r2SCAN+rVV10 predicts that the removal of one surface atom as H2O(g) on hydroxylated m-HfO2(001) (7.6 bridging OH/nm²) after adsorption of 0.9 HCl/nm² (1.05 nm² cell) (remark: not checked against measurements; an upper bound) has a ΔE_rem (minimum over sites found, any ligands supplied by the surface) of 2.03 eV.
rev-vdW-DF2//r2SCAN+rVV10 gives the removal of one surface atom as RhCl3(g) on initially clean Rh(100) after adsorption of 7.0 Cl atoms per nm² (1.15 nm² cell) (remark: not checked against measurements; an upper bound; r2SCAN+rVV10's magnetism here may be an artefact) a ΔE_rem (minimum over sites found, any ligands supplied by the surface) of 6.41 eV.